DFT results

Calculations on an AgInS2(101) (I-42d)/MgGeP2(101) (I-42d) heterostructure with r2SCAN+rVV10 (remark: this method missed its lab check) yield a valence-band edge of AgInS2 above that of MgGeP2 of 0.17 eV and a conduction-band edge of AgInS2 above that of MgGeP2 of -0.73 eV. With r2SCAN+rVV10, we obtain for Pm-3m YPd3(100) on P42/mnm MgF2(100) a shortest interatomic distance across the interface of 2.26 angstrom and an interface dipole potential of -0.22 eV. Calculations on Sc substituting for Ni at the NiSi2(001)/Si(001) interface (sheet concentration of 0.84×10¹⁴ atoms/cm²) with r2SCAN (remark: another sort of site lies lower; the Fermi level reaches a band edge; an idealized interface; this method failed its lab check) yield a ΔSBH for electrons (doped − undoped) of -0.16 eV. Calculations on a MgGa2 contact to GaP(100) with r2SCAN with HSE06 band edges (remark: this method failed its lab check) yield a Schottky barrier to the conduction band of 1.12 eV and a Schottky barrier to the valence band of 1.11 eV. Calculations on the Y(0001)–Ta2C(01−12) interface with r2SCAN+rVV10 yield a work of separation of 3.25 J/m^2, a metal–substrate work of adhesion Wa (not exceeding 2σ_metal) of 2.42 J/m^2, an angle of contact of 0 degrees and an interface distance d_int of 2.00 angstrom. With r2SCAN, we obtain for a Ta contact to AlGaSb2(110) an interfacial energy of 0.81 J/m^2. Calculations on YZr/amorphous Al2O3 with r2SCAN (remark: a learned potential made the glass) yield a Φm,vac (separated metal slab) of 2.853 eV and an unrelaxed work of separation of 3.931 J/m^2. Calculations on the InxAl1−xP (x = 0.375)/CdxMg1−xS (x = 0.5625) interface on Al0.9375Ga0.0625As(110) with HSE06 with spin–orbit coupling yield a valence-band edge of In0.375Al0.625P above that of Cd0.5625Mg0.4375S of 1.147 eV, a computed band gap of In0.375Al0.625P of 2.181 eV and a computed band gap of Cd0.5625Mg0.4375S of 2.969 eV. With HSE06, we obtain for the Al0.25Ga0.75As/GaAs(001) heterojunction with an interfacial P_As defect (sheet concentration of 1.56×10¹⁴ atoms/cm²) an E(solute at interface) − E(solute in bulk GaAs) of -0.03 eV, an E(solute at interface) − E(solute in bulk Al0.25Ga0.75As) of 0.00 eV, a site-energy difference ΔE (Al0.25Ga0.75As interior − GaAs interior) of -0.03 eV and a change in the band offsets of Al0.25Ga0.75As relative to GaAs of 0.00 eV. Calculations on the Td-MoTe2/1L-arsenene contact with r2SCAN+rVV10 yield an unrelaxed work of separation W_sep of 0.273 J/m^2, a vertical distance between the monolayer and the surface of 3.223 angstrom, a WF of the contact of 4.831 eV and a vacuum level shift on adding the 2D layer of -0.024 eV. With r2SCAN, we obtain for an Y2In contact to AlN(000-1) an interfacial energy of 1.32 J/m^2. With r2SCAN+rVV10, we obtain for P3121 Se(10-10) on F-43m SiC(110) a work of separation of 1.31 J/m^2, a shortest interatomic distance across the interface of 2.02 angstrom and an interface dipole potential of -0.58 eV.